Computed values

DFT-PBE run on EuGdO2Cl (#12) finished: site magnetic moment (max.) = 6.67 μB, volume magnetization μ0M = 0.00 T, energy by which FM order is favored over the best competing order = -38 meV per magnetic atom